formula	space group	system	functional	remark	surface energy [J/m²]
Cl6IrNaRb2	P-3m1	(11-20) slab, 14.0 Å thick film	r²SCAN+SOC	-	0.2
SnVW	I4/mmm	(110) slab, 4.5 Å thick film	PET-OMat-S (machine-learned potential)	-	1.7
TaW3	Immm	(010) slab, 6.7 Å thick film	r²SCAN+rVV10	doubtful: it includes the strain energy of another functional's geometry	3.8
Ag3AsS4	I-42m	(100) slab, 5.6 Å thick film	HSE06	-	0.3